DFT results

CePt2P2 [I4/mmm] by PET-OMat-S (machine-learned potential) -> E_form -0.86 eV per atom
PtPd [Pmmn] by RPA@r2SCAN (remark: doubtful: it includes the strain energy of another functional's geometry) -> E_form -0.03 eV per atom
Pd4Zn3Al [I4/mmm] by HSE06 hybrid DFT -> E_form -0.81 eV per atom
La2GaAl2Sb [P-6m2] by HSE06 hybrid DFT (remark: doubtful: it includes the strain energy of another functional's geometry) -> E_form -0.75 eV per atom